Calculated properties

Formula	Case	Method	Remark	Result
dissociation step Ru(CO)5(ad) → Ru(CO)4(ad) + CO(ad) on Ru(0001) precovered with 7.5 × 10¹⁴ CO/cm²	1.59 nm² cell	r2SCAN+rVV10//rev-vdW-DF2	the same calculation in rev-vdW-DF2 missed its lab check on clean surfaces' barriers; the saddle has no imaginary mode on a rigid slab	energy of the transition state relative to the gas-phase reactant -3.77 eV; energy of the transition state less that on the clean surface, both relative to the gas 1.46 eV
(CH3)3CNH2* dissociation to CH3C(CH2)(CH3)NH2* and H* on the Mo(110) surface with 2.3 preadsorbed EtCp ligands per nm²	1.75 nm² cell	RPBE//rev-vdW-DF2	any barrier to entering the layer is left out	energy of the transition state relative to the gas-phase reactant 1.74 eV
the reaction CH3CH(CH3)OH* → CH3C(CH3)OH* + H* on Ir(111) precovered with 2.5 Me-amd per nm²	1.61 nm² cell, Me-amd: N,N'-dimethylacetamidinate	rev-vdW-DF2	this method missed its lab check on clean surfaces' barriers; any barrier to entering the layer is left out	energy of the transition state relative to the gas-phase reactant 0.23 eV
SiCl4(ads) → SiCl3(ads) + Cl(ads) on Si-terminated NbSi2(10-12) at an Cl precoverage of 9.1 nm⁻²	1.53 nm² cell	optB88-vdW//rev-vdW-DF2	the same calculation in rev-vdW-DF2 missed its lab check on clean surfaces' barriers; the layer has a lower arrangement that the search missed; the barrier may be too high, as the path starts above the reactants' lowest state; the surface itself rearranges; counts from the reactant's rearranged layer; the top may be too high, as its layer is in a higher form than the reactant's; the search may have missed a lower arrangement of the layer; may include a further rebuilding of the surface; the barrier may be too low, as DFT didn't follow the whole path	energy of the transition state relative to the gas-phase reactant 1.63 eV
reaction Cu(hfac)(cod)* → Cu(cod)* + hfac* on Al-terminated θ-CuAl2(001) precovered with 3.8 CH3 per nm²	1.83 nm² cell, cod: 1,5-cyclooctadiene, hfac: hexafluoroacetylacetonate	r2SCAN+rVV10//rev-vdW-DF2	the same calculation in rev-vdW-DF2 missed its lab check on clean surfaces' barriers; the surface itself rearranges; the search may have missed a lower arrangement of the layer	energy of the transition state relative to the gas-phase reactant -3.06 eV
reaction Al(CH3)3* → Al(CH3)2* + CH3* on Al-terminated γ-TiAl(110) precovered with 4.4 N(CH3)2 per nm²	1.37 nm² cell	r2SCAN+rVV10//rev-vdW-DF2	the same calculation in rev-vdW-DF2 missed its lab check on clean surfaces' barriers; the saddle has no imaginary mode on a rigid slab; the layer rearranges into a higher form than its reference, and a lower one may exist; the slab's lower magnetic state isn't used	energy of the transition state relative to the gas-phase reactant 0.80 eV
reaction Ni(EtCp)2* → Ni(cyclo[C(CHCH3)CHCHCHCH])(EtCp)* + H* on Ni/Si-terminated NiSi(111) precovered with 3.9 CH3 per nm²	1.54 nm² cell	rev-vdW-DF2	this method missed its lab check on clean surfaces' barriers; any barrier to entering the layer is left out	energy of the transition state relative to the gas-phase reactant -0.61 eV
reaction Ti(CH3CH(CH3)O)4* → Ti(CH3CH(CH3)O)3(CH3C(CH3)O)* + H* on Si-terminated C54-TiSi2(111) precovered with 7.7 CH3 per nm²	1.82 nm² cell	RPBE//rev-vdW-DF2	the surface itself rearranges; a lower path may have been missed	energy of the transition state relative to the gas-phase reactant 3.02 eV
the reaction Co(CO)3(NO)* → Co(CO)3* + NO* on Co/Si-terminated CoSi2(110)	-	rev-vdW-DF2	this method missed its lab check; the saddle has no imaginary mode on a rigid slab; it probably has a faster way to split	energy of the transition state relative to the gas-phase reactant -2.38 eV
reaction CoCp(CO)2* → Co(CO)2* + (Cp)* on Co/Si-terminated CoSi(100) precovered with 1.9 (Cp) per nm²	1.56 nm² cell	optB88-vdW//rev-vdW-DF2	the same calculation in rev-vdW-DF2 missed its lab check on clean surfaces' barriers; the barrier may be far too high, as the path may not begin at the reactant's lowest pose	energy of the transition state relative to the gas-phase reactant -1.35 eV
elementary step Al(C2H5)3* → Al(C2H5)2* + C2H5* on Al3Sc(111) (Al/Sc termination) precovered with 5.2 I per nm²	1.16 nm² cell	optB88-vdW//rev-vdW-DF2	the same calculation in rev-vdW-DF2 missed its lab check on clean surfaces' barriers; the saddle has no imaginary mode on a rigid slab; any barrier to entering the layer is left out	energy of the transition state relative to the gas-phase reactant -0.47 eV
dissociation of adsorbed Al(CH3)2Cl into adsorbed Al(CH3)Cl and CH3 on mixed Al/Co-terminated CoAl(110) precovered with 14.3 aluminum atoms per nm²	0.91 nm² cell	r2SCAN+rVV10//rev-vdW-DF2	the same calculation in rev-vdW-DF2 missed its lab check on clean surfaces' barriers; the slab's lower magnetic state isn't used	energy of the transition state relative to the gas-phase reactant -1.64 eV
reaction PtCl2(CO)2* → PtCl2(CO)* + CO* on Si-terminated PtSi(011) (axes b < a < c) precovered with 5.7 I per nm²	1.58 nm² cell	r2SCAN+rVV10//rev-vdW-DF2	the same calculation in rev-vdW-DF2 missed its lab check on clean surfaces' barriers; the surface itself rearranges; the layer rearranges into a higher form than its reference, and a lower one may exist; getting through the layer probably has a higher barrier; only an estimate, as no saddle converged	energy of the transition state relative to the gas-phase reactant 0.82 eV
the reaction Al(CH3)2(Cp)* → Al(CH3)(Cp)* + CH3* on Al-terminated Ni2Al3(10-11)	-	r2SCAN+rVV10//rev-vdW-DF2	the same calculation in rev-vdW-DF2 missed its lab check	energy of the transition state relative to the gas-phase reactant -1.42 eV
the reaction SiH2Cl2* → SiHCl2* + H* on Si-terminated tetragonal WSi2(112) precovered with 12.9 O per nm²	1.24 nm² cell	optB88-vdW//rev-vdW-DF2	the same calculation in rev-vdW-DF2 missed its lab check on clean surfaces' barriers; the barrier may be too high, as the path starts above the reactants' lowest state; the surface itself rearranges; the layer rearranges into a higher form than its reference, and a lower one may exist; may include a further rebuilding of the surface	energy of the transition state relative to the gas-phase reactant 1.40 eV; energy of the transition state less that on the clean surface, both relative to the gas 1.53 eV
reaction Al(CH3CH(CH2)CH3)3* → Al(CH3CH(CH2)CH3)2* + CH3CH(CH2)CH3* on Al/Ni-terminated NiAl(110) precovered with 2.4 Me-amd per nm²	1.64 nm² cell, Me-amd: N,N'-dimethylacetamidinate	RPBE//rev-vdW-DF2	the layer rearranges into a higher form than its reference, and a lower one may exist; any barrier to entering the layer is left out	energy of the transition state relative to the gas-phase reactant 4.44 eV
reaction Rh(MeCp)(chd)* → Rh(MeCp)* + chd* on Rh(111) precovered with 10.2 H per nm²	1.57 nm² cell, chd: 1,3-cyclohexadiene	rev-vdW-DF2	this method missed its lab check on clean surfaces' barriers; any barrier to entering the layer is left out; the saddle is mainly another motion than the bond's breaking	energy of the transition state relative to the gas-phase reactant 0.18 eV
Cl loss from TaCl5* to give TaCl4* and Cl* on the Al-terminated (110) facet of Al3Ta already carrying 4.3 I adatoms per nm²	1.4 nm² cell	RPBE//rev-vdW-DF2	any barrier to entering the layer is left out; the top lies below the separated reactants or products	energy of the transition state relative to the gas-phase reactant 1.08 eV
the reaction AlCpCl2* → AlCl2* + (Cp)* on Al/Ru-terminated RuAl(110)	-	rev-vdW-DF2	this method missed its lab check	energy of the transition state relative to the gas-phase reactant -3.00 eV
the reaction AlI3* → AlI2* + I* on Al-terminated Al3Ti(110) precovered with 10.0 Cl per nm²	1.4 nm² cell	r2SCAN+rVV10//rev-vdW-DF2	the same calculation in rev-vdW-DF2 missed its lab check on clean surfaces' barriers; the layer has a lower arrangement that the search missed; the surface itself rearranges; may include the slab's own magnetism; may include a further rebuilding of the surface	energy of the transition state relative to the gas-phase reactant 0.46 eV